First-principles data

Formula & Space group & System & Theory & Remark & Result \\
\hline
Hf(NMe2)4 adsorbed on AlN(0001), with NH2 on three in four of the top Al atoms and NH3 on the rest & - & coverage 1.00 per nm², intact & r²SCAN+rVV10 & the slab has an unscreened polarization field & net Bader charge of the adsorbate 0.00 e; adsorbate-induced shift of the vacuum level -0.01 eV \\
gaseous MnI(CO)2 & - & name: dicarbonyliodomanganese & ωB97M-V//ωB97X-D3(BJ) & spin-contaminated & proportion of C 2p character in the extra electron's orbital in the optimised anion structure 40 %; proportion of Mn 3d character in the extra electron's orbital in the optimised anion structure 30 %; proportion of O 2p character in the extra electron's orbital in the optimised anion structure 23 %; weight of the relaxed anion's excess-electron orbital outside the span of the occupied free-atom shells 6 %; rms radius of the anion orbital holding the extra electron after geometry relaxation 1.8 angstrom \\
[Hf(OH)$_{2}$(H$_{2}$O)$_{6}$]²⁺(aq) + NH$_{3}$(aq) ⇌ [Hf(NH$_{3}$)(OH)$_{2}$(H$_{2}$O)$_{5}$]²⁺(aq) + H$_{2}$O & - & - & r²SCAN-D4/SMD//B3LYP-D4 with 12 explicit outer waters & not checked against measurements, and ωB97M-V/SMD's mean absolute error on binding constants is 1.8 log units & logarithm of the equilibrium constant (log_10 K) at 25 °C 3.5 \\
amorphous indium gallium zinc oxide with an atomic ratio of In:Ga:Zn = 2:1:1 & - & O atom (of a hydroxyl; neighbours Zn at 2.01 Å (which has 4 O), In at 2.22 Å (6 O), In at 2.37 Å (7 O); H at 0.967 Å; 0.97 Å from the defect) at interstitial H (charge +1; as a hydroxyl; nearest metals Zn at 2.3 Å, In at 2.6 Å, In at 2.7 Å, In at 2.9 Å and In at 2.9 Å) & LAK with a full core hole on r²SCAN geometries & such values missed their lab check; a learned potential made the glass & chemical shift of the O K absorption edge onset vs. the same atom with the defect absent 1.57 eV; O K-edge XANES centroid shift (same atom, with defect minus without) 0.94 eV \\
amorphous-phase Ga$_{2}$O$_{3}$ & - & O atom (bonded to 4 Ga; 3.21 Å from the defect) at an O vacancy holding one H (charge +1; as H on metal; the missing O was bonded to 4 Ga; nearest metals Ga at 1.8 Å, Ga at 2.1 Å, Ga at 2.2 Å, Ga at 2.3 Å and Ga at 3.4 Å) & HSE06 on r²SCAN geometries & such values missed their lab check; a learned potential made the glass & ¹⁷O QCC (C_Q) -1.91 MHz \\
α-quartz SiO$_{2}$ & P3$_{2}$21, trigonal & $\mathrm{Zr_{Si}}$–$\mathrm{O_{i}}$ complex, charge +2, spin 1, about C1 symmetry, nucleus: O with 2 Si at 1.62 Å, 2.85 Å from the atom with the most spin & PBEsol on HSE06 geometries & - & ¹⁷O A$_{iso}$ -2.58 MHz; anisotropic part b of the ¹⁷O hyperfine interaction (A∥ = a$_{iso}$ + 2b) -1.69 MHz; ¹⁷O quadrupole coupling constant -5.01 MHz; spin-up minus spin-down electron count in the atom's Voronoi cell 0.018 electrons \\
SiBr$_{3}$I* → SiBr$_{2}$I* + Br* on C49 TiSi$_{2}$(021) (Si-terminated, a < c < b setting) & - & - & harmonic transition-state theory on rev-vdW-DF2 & this method missed its lab check on barriers & log10 k$_{fwd}$ (s⁻¹) at 200 °C 10.1; log10 k$_{fwd}$ (s⁻¹) at 300 °C 10.5; log10 k$_{fwd}$ (s⁻¹) at 400 °C 10.8; log₁₀ of the surface reaction probability per collision from the gas phase at 300 °C -1.2 \\
clean tungsten (110) surface & - & reaction MoCp2H2 → MoH(C5H5)2* + H* (MoCp2H2 = bis(cyclopentadienyl)dihydridomolybdenum) at a full inhibitor layer of bis(dimethylamino)dimethylsilane (bound by SiMe2(NMe2)2 → SiC4H12N* + C2H6N*; 1.3 per nm²), less one molecule per cell,, 1.48 nm² cell & rev-vdW-DF2//r²SCAN+rVV10 & not checked against measurements & apparent barrier (transition state vs. separated reactants) -3.66 eV; barrier height measured from the adsorbed state 0.41 eV; ΔE$_{TS}$, inhibited minus uninhibited surface, each at its best site 0.81 eV; reaction energy to the adsorbed products, relative to the separated reactants -3.99 eV \\